HSE06+D3 run on ordered Cs0.5Rb0.5InTe2 (I-4) finished: formation enthalpy = -0.78 eV/atom
r²SCAN+rVV10 run on AgCuMgSiTe4 (I-4) finished: formation enthalpy = -0.31 eV/atom